compound; symmetry; functional; remark; top optical phonon [cm⁻¹]
CaNi2P4; Fddd; DFT-PBEsol; without LO-TO splitting; 487